Computed values

Ni-Ir compound NiIr2 [Immm, #71], (001)-oriented surface, spin-paired calculation by DFT (r2SCAN) → surface energy 2.77 J/m2